Simulation summary

Ni2AuSn (space group Fm-3m) by MACE-MPA-0 (machine-learned potential) -> Hill shear modulus 28.76 GPa, Young's modulus (Voigt–Reuss–Hill average) 81.33 GPa, C11 167.3 GPa, C12 152.3 GPa, C44 64.24 GPa, Poisson's ratio νH in the Hill approximation 0.414
Ni6InSb (space group P-6m2) by MACE-MPA-0 (machine-learned potential) -> Hill shear modulus 63.17 GPa, Young's modulus (Voigt–Reuss–Hill average) 167.3 GPa, highest Γ-point phonon frequency of the simulation cell 233.7 cm^-1, energy relative to the composition-weighted average of Ni3In and Ni3Sb in their P63/mmc forms -12.53 meV/atom, Poisson's ratio νH in the Hill approximation 0.325, longitudinal sound velocity vl (polycrystalline) 5.071 km/s
Mg4IrPdIn2 (space group P-6m2) by MACE-MPA-0 (machine-learned potential) -> Hill shear modulus 25.56 GPa, Young's modulus (Voigt–Reuss–Hill average) 68.52 GPa, C11 120.0 GPa, C12 85.40 GPa, C13 28.48 GPa, C33 126.7 GPa
Hg3Zn3Se4Te2 (space group Cm) by Stillinger-Weber (force field) -> Hill shear modulus 22.82 GPa, Young's modulus (Voigt–Reuss–Hill average) 60.54 GPa, Poisson's ratio νH in the Hill approximation 0.327, longitudinal sound velocity vl (polycrystalline) 3.569 km/s, vt (polycrystal) 1.811 km/s, θD from elastic constants 200.9 K
Fe6AlGe (space group P4/mmm) by PET-OMat-S (machine-learned potential) -> Hill shear modulus 59.10 GPa, Young's modulus (Voigt–Reuss–Hill average) 155.1 GPa, C11 166.5 GPa, C12 124.3 GPa, C13 121.7 GPa, C33 170.7 GPa
ordered Ta0.5Nb0.5SiAs (space group P4mm) by PET-OMat-S (machine-learned potential) -> Hill shear modulus 102.0 GPa, Young's modulus (Voigt–Reuss–Hill average) 251.8 GPa, C11 265.4 GPa, C12 110.8 GPa, C13 89.61 GPa, C33 313.6 GPa
HfZrO (space group P3m1) by MACE-MPA-0 (machine-learned potential) -> Hill shear modulus 71.28 GPa, Young's modulus (Voigt–Reuss–Hill average) 188.6 GPa, C11 287.2 GPa, C12 135.1 GPa, C13 127.1 GPa, C33 248.9 GPa
BiGaWO6 (space group P312) by PET-OMat-S (machine-learned potential) -> Hill shear modulus 59.52 GPa, Young's modulus (Voigt–Reuss–Hill average) 155.7 GPa, C11 251.7 GPa, C12 116.9 GPa, C13 90.06 GPa, C33 160.2 GPa
BaHfV2O8 (space group P-3m1) by PBEsol -> Hill shear modulus 28.15 GPa, Young's modulus (Voigt–Reuss–Hill average) 74.52 GPa, C11 131.3 GPa, C12 67.14 GPa, C13 38.22 GPa
RbBa2TaO5 (space group Immm) by PBEsol -> Hill shear modulus 35.55 GPa, Young's modulus (Voigt–Reuss–Hill average) 94.23 GPa, Poisson's ratio νH in the Hill approximation 0.325, longitudinal sound velocity vl (polycrystalline) 4.570 km/s, vt (polycrystal) 2.326 km/s
BaTa2O6 (space group C2/m) by MACE-MPA-0 (machine-learned potential) -> Hill shear modulus 43.86 GPa, Young's modulus (Voigt–Reuss–Hill average) 112.5 GPa, Poisson's ratio νH in the Hill approximation 0.282, longitudinal sound velocity vl (polycrystalline) 4.612 km/s, vt (polycrystal) 2.539 km/s, θD from elastic constants 333.4 K
Cs2TlIrCl6 (space group Fm-3m) by PBEsol -> Hill shear modulus 10.02 GPa, Young's modulus (Voigt–Reuss–Hill average) 26.47 GPa, C11 54.19 GPa, C12 9.85 GPa, C44 5.50 GPa
RbSnSb (space group R3m) by PET-OMat-S+D3(BJ) (machine-learned potential) -> Hill shear modulus 15.25 GPa, Young's modulus (Voigt–Reuss–Hill average) 37.59 GPa, C11 46.95 GPa, C12 15.49 GPa, C13 11.08 GPa, C33 42.46 GPa
ZrNbCSi (space group P-3m1) by PET-MAD-S 1.6 (machine-learned potential) -> Hill shear modulus 94.84 GPa, Young's modulus (Voigt–Reuss–Hill average) 239.9 GPa, C11 260.2 GPa, C12 126.1 GPa, C13 122.5 GPa, C33 269.2 GPa
CaGeTe2 (space group R-3m) by PET-MAD-S 1.6 (machine-learned potential) -> Hill shear modulus 29.29 GPa, Young's modulus (Voigt–Reuss–Hill average) 71.62 GPa, C11 76.21 GPa, C12 18.35 GPa, C13 30.45 GPa, C33 78.18 GPa
Rb2NaInCl4 (space group P2/m) by PET-OMat-S (machine-learned potential) -> Hill shear modulus 7.87 GPa, Young's modulus (Voigt–Reuss–Hill average) 20.29 GPa, Poisson's ratio νH in the Hill approximation 0.289, longitudinal sound velocity vl (polycrystalline) 3.061 km/s, vt (polycrystal) 1.668 km/s, θD from elastic constants 172.6 K
MgHfF6 (space group C2/m) by SevenNet-0 (machine-learned potential) (remark: doubtful) -> Hill shear modulus 39.20 GPa, Young's modulus (Voigt–Reuss–Hill average) 101.3 GPa, Poisson's ratio νH in the Hill approximation 0.292, longitudinal sound velocity vl (polycrystalline) 5.713 km/s, vt (polycrystal) 3.095 km/s, θD from elastic constants 407.5 K
ordered Si0.75Ge0.25SSe (space group P1) by HSE06+D3(BJ) -> Hill shear modulus 10.83 GPa, Young's modulus (Voigt–Reuss–Hill average) 27.35 GPa, highest Γ-point phonon frequency of the simulation cell 595.3 cm^-1, energy relative to the composition-weighted average of SiSSe and GeSSe in their P21/c forms 0.589 meV/atom, Poisson's ratio νH in the Hill approximation 0.263
ScPdSn (space group F-43m) by PET-OMAD-S (machine-learned potential) -> Hill shear modulus 16.58 GPa, Young's modulus (Voigt–Reuss–Hill average) 47.12 GPa, C11 132.9 GPa, C12 82.61 GPa, C44 12.46 GPa, Poisson's ratio νH in the Hill approximation 0.421
ScYO3 (space group R-3) by PBEsol -> Hill shear modulus 70.41 GPa, Young's modulus (Voigt–Reuss–Hill average) 184.8 GPa, C11 287.5 GPa, C12 146.3 GPa, C13 105.2 GPa
Ca2ZnNi2 (space group Immm) by PET-OMat-S (machine-learned potential) -> Hill shear modulus 29.67 GPa, Young's modulus (Voigt–Reuss–Hill average) 76.57 GPa, Poisson's ratio νH in the Hill approximation 0.290, longitudinal sound velocity vl (polycrystalline) 4.701 km/s, vt (polycrystal) 2.555 km/s, θD from elastic constants 316.9 K
CdAu2Ag6Zn3 (space group C2/m) by PET-OMat-S (machine-learned potential) -> Hill shear modulus 21.13 GPa, Young's modulus (Voigt–Reuss–Hill average) 58.76 GPa, highest Γ-point phonon frequency of the simulation cell 166.8 cm^-1, energy relative to the composition-weighted average of AuAg2Zn and CdAg2Zn in their P4/mmm forms 1.849 meV/atom, Poisson's ratio νH in the Hill approximation 0.390, longitudinal sound velocity vl (polycrystalline) 3.304 km/s
CaGa2O4 (space group P21/m) by PBEsol -> Hill shear modulus 67.78 GPa, Young's modulus (Voigt–Reuss–Hill average) 175.6 GPa, Poisson's ratio νH in the Hill approximation 0.295, longitudinal sound velocity vl (polycrystalline) 6.754 km/s, vt (polycrystal) 3.642 km/s
Ba2ZnSeO6 (space group Fm-3m) by PET-OMat-S (machine-learned potential) -> Hill shear modulus 44.08 GPa, Young's modulus (Voigt–Reuss–Hill average) 117.7 GPa, C11 139.5 GPa, C12 109.2 GPa, C44 86.92 GPa, Poisson's ratio νH in the Hill approximation 0.336